Computed values

rhombohedral Sr12Au6N (R-3, #148)
functional: DFT-r2SCAN
N(EF) including spin-orbit coupling: 0.51 per eV per atom

BaInTe2 (P21/c)
functional: r2SCAN+rVV10
N(EF) including spin-orbit coupling: 0.11 per eV per atom

tetragonal Sr2YPt4Sn3 (P-4m2, #115)
functional: DFT-r2SCAN
N(EF) including spin-orbit coupling: 0.44 per eV per atom

tetragonal TaRu3Ge2 (P4/mmm, #123)
functional: DFT-r2SCAN
N(EF) including spin-orbit coupling: 0.49 per eV per atom

TiTaMoRu (P4mm)
functional: DFT-r2SCAN
N(EF) including spin-orbit coupling: 0.75 per eV per atom

Ba2PtAuN (P4/mmm)
functional: r2SCAN+rVV10
N(EF) including spin-orbit coupling: 0.43 per eV per atom

monoclinic NaTe6 (C2/c, #15)
functional: r2SCAN+rVV10
N(EF) including spin-orbit coupling: 0.14 per eV per atom

Hf2VAl3 (P63/mmc)
functional: DFT-r2SCAN
N(EF) including spin-orbit coupling: 0.27 per eV per atom
E_coh (SOC): 5.03 eV/atom

monoclinic ThRuGa2 (P21/m, #11)
functional: DFT-r2SCAN
N(EF) including spin-orbit coupling: 0.41 per eV per atom

tetragonal ScZrSn (P4/nmm, #129)
functional: DFT-r2SCAN
N(EF) including spin-orbit coupling: 0.52 per eV per atom

tetragonal InSbTe2 (P4/mmm, #123)
functional: r2SCAN+rVV10
N(EF) including spin-orbit coupling: 0.31 per eV per atom

orthorhombic Fe2NiIr3 (Cmmm, #65)
functional: DFT-r2SCAN
N(EF) including spin-orbit coupling: 0.57 per eV per atom
E_coh (SOC): 5.59 eV/atom

Ce2Ni3Os (R-3m)
functional: DFT-r2SCAN
N(EF) including spin-orbit coupling: 1.12 per eV per atom

monoclinic Ag3TeBr2Cl6 (C2/m, #12)
functional: r2SCAN+rVV10
N(EF) including spin-orbit coupling: 0.56 per eV per atom

tetragonal HfCuAu (P4/mmm, #123)
functional: DFT-r2SCAN
N(EF) including spin-orbit coupling: 0.31 per eV per atom

monoclinic LaAu3Ga2 (C2/m, #12)
functional: DFT-r2SCAN
N(EF) including spin-orbit coupling: 0.48 per eV per atom